{"formula": "Sc2(CN2)3", "sg": "R-3c", "case": "oxygen-for-nitrogen substitution", "xc": "DD-RSH-CAM", "transition level above valence band (+1/-1) [eV]": 4.04, "transition level below conduction band (+1/-1) [eV]": 1.94}
{"formula": "cubic Y2O3", "case": "oxygen self-interstitial", "xc": "HSE", "remark": "further charges may be stable", "transition level above valence band (+1/0) [eV]": 0.74, "transition level below conduction band (+1/0) [eV]": 4.91, "transition level above valence band (0/-2) [eV]": 2.02, "transition level below conduction band (0/-2) [eV]": 3.63}